Q: What does r2SCAN+U give for LaCr(PO4)2 [P-3, #147]?
A: The energy above hull is 21 meV/atom and the density is 4.42 g/cm³.